| Compound | Symmetry | Case | Method | Remark | Result |
|---|---|---|---|---|---|
| alpha-CsSnI₃ | Pm3̄m | under uniaxial strain of +2.4% in the [111] direction, other dimensions fixed | r²SCAN | doubtful | energy relative to the unstrained cell 2.049 meV/atom |
| GaAlO₃ | R3c | under uniaxial strain of +1% in the [11̄00] direction, other dimensions fixed | MACE-MPA-0 (machine-learned potential) | - | energy relative to the unstrained cell 1.159 meV/atom; uniaxial stress, positive in tension 3.945 GPa |
| SnPtS₄ | P3m1 | +1.6% biaxial (0001) strain at constant perpendicular cell length | DFT-LDA | - | energy relative to the unstrained cell 6.397 meV/atom; mean in-plane stress, positive in tension 3.270 GPa |
| 3C-SiC | F-43m | +2.4% uniaxial strain along [001] | DFT-LDA | - | energy relative to the unstrained cell 5.949 meV/atom; uniaxial stress, positive in tension 8.198 GPa |
| Al3InP4 | Amm2 | +1.5% uniaxial strain along [100] | GFN1-xTB (tight binding) | - | energy relative to the unstrained cell 1.360 meV/atom; uniaxial stress, positive in tension 1.253 GPa |
| CuCo2Ge2 | Pmma | -1.6% biaxial strain in the (100) plane | MACE-MPA-0 (machine-learned potential) | - | energy relative to the unstrained cell 6.454 meV/atom; mean in-plane stress, positive in tension -5.087 GPa |
| InGa3As4 | Cm | +1.6% biaxial strain in the (100) plane | rSCAN | - | energy relative to the unstrained cell 5.806 meV/atom; mean in-plane stress, positive in tension 2.385 GPa |
| Sn₄S₇Se | Pm | uniaxially strained by -3% along [100] | SevenNet-l3i5+D3(BJ) (machine-learned potential) | - | energy relative to the unstrained cell 6.374 meV/atom; uniaxial stress, positive in tension -2.925 GPa |
| Cd2SSe | Cm | +4.5% shear strain between [100] and [010] | Stillinger-Weber (force field) | - | energy relative to the unstrained cell 5.638 meV/atom; shear stress 1.532 GPa |
| rock-salt BaSe | - | (001) biaxial strain, ε = +1.5% | r2SCAN+D3(BJ) | - | energy relative to the unstrained cell 4.421 meV/atom; mean in-plane stress, positive in tension 1.417 GPa |
| Ga₃P₂N | Cmc2₁ | under uniaxial strain of +2.4% in the [001] direction, other dimensions fixed | MACE-MPA-0 (machine-learned potential) | - | energy relative to the unstrained cell 4.646 meV/atom; uniaxial stress, positive in tension 3.529 GPa |
| tetragonal Mo₂N | - | uniaxially strained by +1% along [001] | CHGNet 0.3.0 (machine-learned potential) | - | energy relative to the unstrained cell 0.313 meV/atom; uniaxial stress, positive in tension 0.638 GPa |